DFT results

We ran r2SCAN on the (101) surface of Hf-Fe-Al compound HfFeAl (space group Cmcm) and found that its surface energy is 2.2 J/m².
When the (111) surface of vanadium cobalt silicide (V6CoSi) (space group Pm-3) is calculated with r2SCAN, the surface energy is 2.7 J/m².